At the DFT (PBEsol) level, In₃GaAsBi₃ in R3m shows a bulk modulus B of 40 GPa.

According to PET-MAD-S 1.6 (machine-learned potential), BaSrAg2P2 in P-3m1 has a bulk modulus B of 56 GPa.

At the DFT (PBEsol) level, CaGeTe₂ in R-3m shows a bulk modulus B of 47 GPa.

According to PET-MAD-S 1.6+D3(BJ) (machine-learned potential), ordered CaTe₀.₂₅Se₀.₇₅ in R-3m has a bulk modulus B of 49 GPa.

According to r2SCAN meta-GGA, Ga2InN2Sb in Cm has a bulk modulus B of 101 GPa.

According to MACE-MPA-0 (machine-learned potential), BNbO₄ in F-43m has a bulk modulus B of 122 GPa.

According to PET-OMAD-S (machine-learned potential), Al₃Co₂Mo in P4/mmm has a bulk modulus B of 179 GPa.

At the DFT (PBEsol) level, Ti3Mo2Rh in P4/mmm shows a bulk modulus B of 196 GPa.

According to DFT (PBEsol), NbCs₂F₄ in I4/mmm has a bulk modulus B of 44 GPa.

According to N12, Hg₆CdSe₅Te₂ in R3m has a bulk modulus B of 43 GPa.

At the HSE06 hybrid DFT level, Ir₇W in Fm-3m shows a bulk modulus B of 396 GPa.

According to DFT (PBEsol), ZrBi₂SrO₆ in R3 has a bulk modulus B of 88 GPa.

According to DFT (PBEsol), MoTa₂Ti in F-43m has a bulk modulus B of 196 GPa.

At the DFT (PBEsol) level, HfNi6Sb in P4/mmm shows a bulk modulus B of 197 GPa.

At the DFT (PBEsol) level, CsKRb2Mg4As4 in I4mm shows a bulk modulus B of 24 GPa.

At the DFT (PBEsol) level, CuRh₂Ta in P4/mmm shows a bulk modulus B of 257 GPa.